Formula; Symmetry; Case; Method; Remark; Result
Cd3Hg2SSe4; R3m; +1% uniaxial strain along [0001]; DFT-PBEsol; -; "E_strain 0.469 meV atom⁻¹; uniaxial stress σ (positive in tension) 0.590 GPa"
Hg5ZnSe5Te; No. 143; ε_biax = +3% in the (0001) plane; Stillinger-Weber (force field); -; "E_strain 13.63 meV atom⁻¹; average in-plane stress (tensile positive) 2.542 GPa"
aluminum diboride (AlB2); No. 191; +2% uniaxial deformation along [1-100], cell otherwise fixed; PET-OMat-S (machine-learned potential); -; "E_strain 5.500 meV atom⁻¹; uniaxial stress σ (positive in tension) 10.20 GPa"
Ba2La2O5; P21/c; +0.75% biaxial strain in the (001) plane; PET-OMat-S (machine-learned potential); -; "E_strain 0.743 meV atom⁻¹; average in-plane stress (tensile positive) 0.843 GPa"
ordered In0.75Ga0.25P; No. 38; ε_biax = +2.25% in the (001) plane; PET-OMat-S (machine-learned potential); -; "E_strain 6.821 meV atom⁻¹; average in-plane stress (tensile positive) 1.906 GPa"
ordered Si0.5Ge0.375Sn0.125; No. 25; ε_biax = +1.5% in the (010) plane; GFN1-xTB (tight binding); -; "E_strain 4.515 meV atom⁻¹; average in-plane stress (tensile positive) 1.992 GPa"
ordered In0.5Ga0.5P; No. 156; ε_biax = -3% in the (0001) plane; GFN1-xTB (tight binding); -; "E_strain 20.14 meV atom⁻¹; average in-plane stress (tensile positive) -4.605 GPa"
CrV2WN4; No. 187; -3% [0001] uniaxial strain; PET-OMat-S (machine-learned potential); -; "E_strain 19.00 meV atom⁻¹; uniaxial stress σ (positive in tension) -22.85 GPa"
alpha-germanium telluride; -; +1.5% shear deformation between [1-100] and [11-20]; MACE-MPA-0 (machine-learned potential); -; "E_strain 0.525 meV atom⁻¹; shear stress τ 0.393 GPa"
GaAl5As6; No. 25; ε_biax = -1.2% in the (001) plane; GFN1-xTB (tight binding); -; "E_strain 1.648 meV atom⁻¹; average in-plane stress (tensile positive) -1.013 GPa"
Cu2CdGeS2Te2; Ama2; +2.4% biaxial strain in the (100) plane; MACE-MPA-0 (machine-learned potential); -; "E_strain 6.990 meV atom⁻¹; average in-plane stress (tensile positive) 1.839 GPa"
RaAs2O6; No. 162; +2.4% [1-100] uniaxial strain; DFT-PBEsol; -; "E_strain 4.156 meV atom⁻¹; uniaxial stress σ (positive in tension) 4.113 GPa"
CdGa3; No. 65; +1% [010] uniaxial strain; SevenNet-0 (machine-learned potential); -; "E_strain 0.003 meV atom⁻¹; uniaxial stress σ (positive in tension) 0.004 GPa"
Sr2Zn3Al5; P-4m2; +3% biaxial strain in the (110) plane, other dimensions held; r²SCAN-L; -; "E_strain 13.32 meV atom⁻¹; average in-plane stress (tensile positive) 3.498 GPa"
L10 CoPt; P4/mmm; +2.25% shear strain between [100] and [001]; SevenNet-0 (machine-learned potential); -; "E_strain 2.049 meV atom⁻¹; shear stress τ 2.147 GPa"
Pt7Cu; No. 225; ε_biax = +1% in the (001) plane; MEAM (force field); -; "E_strain 1.997 meV atom⁻¹; average in-plane stress (tensile positive) 2.113 GPa"
zinc oxide (ZnO); No. 156; -1.2% [11-20] uniaxial strain; rigid-ion Morse (force field); -; "E_strain 0.572 meV atom⁻¹; uniaxial stress σ (positive in tension) -1.318 GPa"
Mo3RuIrPt; No. 38; +1.2% [001] uniaxial strain; PET-OMat-S (machine-learned potential); -; "E_strain 1.657 meV atom⁻¹; uniaxial stress σ (positive in tension) 2.918 GPa"
scandium(III) telluride (Sc2Te3); No. 70; ε_biax = +0.5% in the (100) plane; DFT-r2SCAN; -; "E_strain 0.330 meV atom⁻¹; average in-plane stress (tensile positive) 0.394 GPa"
L12 Fe3Pt; -; ε_biax = +0.5% in the (111) plane; MACE-MPA-0 (machine-learned potential); -; "E_strain 0.626 meV atom⁻¹; average in-plane stress (tensile positive) 1.524 GPa"
CsCl-type MnPd; -; ε_biax = +2.4% in the (001) plane; PET-OMat-S (machine-learned potential); not the ground state; "E_strain 1.088 meV atom⁻¹; average in-plane stress (tensile positive) 0.982 GPa"
W4ReMo3Sn4; Amm2; -1.5% biaxial strain in the (100) plane; PET-MAD-S 1.6 (machine-learned potential); -; "E_strain 6.871 meV atom⁻¹; average in-plane stress (tensile positive) -4.030 GPa"
LiNbO3-type ZnGeO3; R3c; -1.6% biaxial strain in the (11-20) plane; rigid-ion Morse (force field); -; "E_strain 7.111 meV atom⁻¹; average in-plane stress (tensile positive) -7.723 GPa"
YAlO2S; P4mm; -3.6% biaxial strain in the (001) plane, other dimensions held; SevenNet-l3i5 (machine-learned potential); -; "E_strain 42.64 meV atom⁻¹; average in-plane stress (tensile positive) -13.78 GPa"